Computed values

| compound | symmetry | functional | energy of formation [eV/atom] |
|---|---|---|---|
| RbGaH4 | I-4m2 | MACE-MPA-0+D3(BJ) (machine-learned potential) | -0.27 |
| Ni3Cu3Sn2 | Amm2 | PBEsol | -0.13 |